According to DFT (r2SCAN), Si3Ge5 (R3m) (remark: without LO-TO splitting) has a top optical phonon of 479 cm-1.

At the DFT (PBEsol) level, FeAuI4 (I-4) (remark: not the ground state; without LO-TO splitting) shows a top optical phonon of 228 cm-1.

According to DFT (r2SCAN), MgZnSSe (R3m) (+3% biaxial strain in the (10-10) plane, other dimensions held) (remark: without LO-TO splitting) has a top optical phonon of 358 cm-1.

At the PET-OMat-S+D3(BJ) (machine-learned potential) level, Zr3SeS5 (R3) (remark: without LO-TO splitting) shows a top optical phonon of 328 cm-1.